AlAs2In(10-10) (#164), 6.7 Å thick | r2SCAN meta-GGA | E_vac − EF 5.22 eV
TiAu4 (I4/m), Ta substituting for Ti, 25% Ta | optB88-vdW (remark: doubtful) | D(E) averaged from about 0.4 eV below to about 0.4 eV above EF 0.554 states/eV per atom
VSSe (P63mc), sheet, 4 layers | DFT-LDA (remark: doubtful) | E_vac − EF 6.03 eV
Si4TiZr(010) (#38), 3.6 Å thick | optB88-vdW | E_vac − EF 4.54 eV
magnesium selenide, thin (11-20)-oriented layer, approx. thickness 8 Å, Te instead of the outermost Se | r2SCAN meta-GGA | VBM depth below vacuum 6.34 eV
GaSeTeTl (#160) | PBE+D3(BJ) | lattice constant a 4.091 Å | unit-cell parameter c 24.77 Å | volumetric mass density 6.671 g/cm3 | nearest-neighbor distance averaged over all atoms 2.659 Å | mean layer spacing 8.256 Å
CoFePt (#44) | GGA-PBEsol | lattice constant a 2.632 Å | cell length b 3.568 Å | unit-cell parameter c 7.940 Å | volumetric mass density 13.80 g/cm3 | nearest-neighbor distance averaged over all atoms 2.551 Å | min. internuclear distance 2.532 Å
FeMn, thin (101)-oriented layer, around 8 Å thick, {111} surface in the parent cubic setting, substitutional Pt on the outermost Mn sites | GGA-PBEsol (remark: doubtful: the cells may be in different spin or electronic states, so their differences needn't come from the stated change) | total magnetic moment per atom 0.54 Bohr magnetons per atom
Ge2NiPd(010) (#26), 6.0 Å thick | GGA-PBEsol | D(E) averaged from about 0.2 eV below to about 0.2 eV above EF 0.540 states/eV per atom
Al6TiW (#12), In at the Al position (next to 8 Al, 2 Ti and 2 W), sublattice concentration 1/18 | GGA-PBEsol | D(E) averaged from about 0.4 eV below to about 0.4 eV above EF 0.315 states/eV per atom
TiNiSi2 (Pmn21), (100) surface, 3.8 Å film | GGA-PBE | D(E) averaged from about 0.2 eV below to about 0.2 eV above EF 0.632 states/eV per atom
InGa3P2Sb2 (Cm) | MACE-MPA-0 (machine-learned potential) | average volume per atom 26.7 Å^3/atom
GeSSnTe(11-20) (#160), 6.2 Å thick | GGA-PBE | calculated bandgap 0.41 eV
galena (lead sulfide) (#225), (001) facet, 6.0 Å thick | GGA-PBEsol (remark: doubtful: it includes the strain energy of another functional's geometry) | surface energy 0.16 J/m2
Ga4Al4As3Sb5 (P1), Sn substituting for Ga (site 1 of 4), 1 in 8 | revPBE+D3 (remark: doubtful: it includes the strain energy of another functional's geometry) | ΔE_sub 0.78 eV
S7SeSn3Ti (#8), freestanding sheet, 2L | r2SCAN+D3(BJ) | nearest-neighbor distance averaged over all atoms 2.500 Å | vertical distance between the top and bottom atoms 8.996 Å | mean layer spacing 5.963 Å